C₂H₆N₂O (P2₁2₁2₁, orthorhombic); r2SCAN+rVV10; hole effective mass along the b axis: 2.6 m0; hole eff. mass (a direction): 6.0 m0; hole effective mass along [001]: 40 m0